DFT results

## Nb<sub>3</sub>HfNa<sub>5</sub>O<sub>12</sub> in P3, no. 143
r2SCAN results
net magnetic moment μ: 0.00 Bohr magnetons per atom

## TaNCl<sub>2</sub> in Imm2, no. 44
r²SCAN+rVV10 results
net magnetic moment μ: 0.00 Bohr magnetons per atom

## Zr(BO₃)F in No. 51
HSE06 results
net magnetic moment μ: 0.00 Bohr magnetons per atom

## chalcopyrite AlCuSe<sub>2</sub>
HSE06 results
net magnetic moment μ: 0.00 Bohr magnetons per atom